{"formula": "beta-trisilicon tetranitride", "case": "germanium incorporated on the nitrogen sublattice, charge +2, spin 1/2, on the N site with 3 Si at a mean 1.73 Å, about C1 symmetry, nucleus: N with 3 Si at 1.71 to 1.74 Å, 2.95 Å from the atom with the most spin", "xc": "r2SCAN on HSE06 geometries", "remark": "this charge is never the stable one; in a test radical the isotropic part was over 25% off the all-electron value", "isotropic ¹⁴N hyperfine coupling a [MHz]": 14.6, "axial ¹⁴N hyperfine coupling b (A∥ = a + 2b) [MHz]": 4.35}